First-principles data

orthorhombic Ru3B (#63)
functional: HSE06 hybrid DFT
mean density of states in a window of roughly ±0.2 eV centred on EF: 0.584 states/eV per atom

tetragonal Ta4PtNi (#124)
functional: WC
remark: doubtful: it includes the strain energy of another functional's geometry
ΔHf: -0.31 eV per atom

Pb2Ca2SbBiS (I4mm)
functional: r2SCAN meta-GGA
hole conductivity effective mass (directional harmonic mean): 0.406 m0

tetragonal Pb2Cl5F (#107)
functional: PET-MAD-S 1.6 (machine-learned potential)
volume: 35.5 Å³/atom

trigonal Bi2Se2ClI (#156), Ti replacing Bi (Ti_Bi) (6-fold site), 1 in every 8 substituted
functional: PBEsol+SOC
remark: doubtful: the moment doesn't fit the electron count, so bands are partly filled on this k-mesh
net spin magnetic moment per cell: 0.807 Bohr magnetons
maximum local spin moment: 0.673 Bohr magnetons
max. abs. orbital moment on a single atom: 0.133 Bohr magnetons

orthorhombic CsO (#64), P replacing O (P_O), 1 in every 16 substituted
functional: r2SCAN meta-GGA
calculated max. energy gap near EF: 0.730 eV
calculated ε(lowest unoccupied) − ε(highest occupied): 0.730 eV

stannite Cu2HgGeS4 (I-42m), Ca substituting for Hg, 1 in 4
functional: WC
remark: doubtful: it includes the strain energy of another functional's geometry
ΔE_sub: -3.28 eV

tetragonal GaAl3As2Sb2 (#115), neutral Ga interstitial (Ga_i), 32-atom supercell, elemental reference states
functional: DFT (PBEsol)
E_f: 1.77 eV

trigonal HgZn2S2Te (#156), Se replacing Te (Se_Te) (next to 4 Zn), 1 in every 8 substituted
functional: PBEsol0
calculated max. energy gap near EF: 0.672 eV
calculated ε(lowest unoccupied) − ε(highest occupied): 0.672 eV

tetragonal LiO2Cl (#138), nanosheet, 2-layer slab
functional: MVS
electron affinity (EA): 1.65 eV

monoclinic ordered Sn0.125Si0.875 (#11), neutral vacancy on the Si sublattice (V_Si) (site 6 of 7), Si-rich limit, 32-atom supercell
functional: PET-MAD-S 1.6 (machine-learned potential)
E_f: 3.21 eV

rhombohedral KLa2TaO6 (#146), W replacing Ta (W_Ta), 1 in every 4 substituted
functional: optB88-vdW
remark: doubtful: it includes the strain energy of another functional's geometry
ΔE_sub: 3.51 eV

ZrSeTe (Cm)
functional: rVV10
mean density of states in a window of roughly ±0.4 eV centred on EF: 0.275 states/eV per atom

L12 Pt3Al, Sn replacing Al (Sn_Al), 1 in every 8 substituted
functional: MACE-MPA-0 (machine-learned potential)
ΔE_sub: 1.24 eV

Fe5Sn (P-3m1)
functional: DFT-LDA
net magnetization: 1.88 μB per atom

La2Cu4Ge3As (P4mm), Si substituting for Ge (site 1 of 3), 1 in 9
functional: DFT (PBEsol)
ΔE_sub: -0.13 eV

orthorhombic CaTi2O4 (#63), Pb replacing Ti (Pb_Ti), 1 in every 12 substituted
functional: HSEsol
remark: doubtful: the cell isn't fully relaxed
mean density of states in a window of roughly ±0.4 eV centred on EF: 0.064 states/eV per atom

monoclinic HfSSe (#11), nanosheet, 2-layer slab
functional: HSEsol
calculated minimum vertical band gap: 1.399 eV

cubic MgNbIrNi (#216), Co replacing Ir (Co_Ir), 1 in every 8 substituted
functional: DFT (PBEsol)
ΔE_sub: 1.01 eV

tetragonal Pd9Sn2Bi (#123), Pb replacing Sn (Pb_Sn), 1 in every 4 substituted
functional: r²SCAN+SOC
remark: doubtful: it includes the strain energy of another functional's geometry
ΔE_sub: 0.82 eV

Ag2CdSiS4 (Pmn21)
functional: r2SCAN meta-GGA
hole conductivity effective mass (directional harmonic mean): 0.910 m0
median optical transition energy: 6.207 eV

LaAu3Ge (Cm)
functional: DFT (PBEsol)
remark: without LO-TO splitting
top zone-centre optical mode: 220 cm-1

rhombohedral In2Ga2Al3N7 (#160), neutral vacancy on the In sublattice (V_In) (site 1 of 2), supercell size: 42 atoms
functional: r²SCAN+rVV10
net spin magnetic moment per cell: 3 Bohr magnetons
maximum local spin moment: 0.588 Bohr magnetons

Sc2Te, (100) film, about 8 Å thick
functional: r2SCAN meta-GGA
calculated energy band gap: 0.00 eV

tetragonal Ca2Ir4InGe3 (#115)
functional: revTPSS
mean density of states in a window of roughly ±0.4 eV centred on EF: 0.420 states/eV per atom

MgHf2C (R-3m)
functional: DFT-LDA
mean density of states in a window of roughly ±0.4 eV centred on EF: 0.472 states/eV per atom

tetragonal WCo5Al4(110) surface (#123), thickness t = 7.8 Å
functional: HSE06 hybrid DFT
mean density of states in a window of roughly ±0.2 eV centred on EF: 0.339 states/eV per atom

tetragonal K2CdGeSe4(001) surface (#121), thickness t = 16.9 Å
functional: optPBE-vdW
electron affinity (EA): 5.39 eV

Pb6STeSe4 (Cm)
functional: r2SCAN meta-GGA
ΔHf: -0.64 eV per atom

tetragonal InP(100) surface (#136), thickness t = 17.9 Å
functional: OFR2
electron affinity (EA): 4.12 eV
experimental value: InP (F-43m): electron affinity 4.3 eV ((100) face, cleaned and annealed surface, UV photoemission)

orthorhombic CaSn2S5 (#59)
functional: GW (G0W0@PBEsol)
calculated minimum vertical band gap: 2.326 eV

orthorhombic Cu2AsSe2S(010) surface (#36), thickness t = 11.0 Å
functional: HSE12
E_vac − EF: 6.05 eV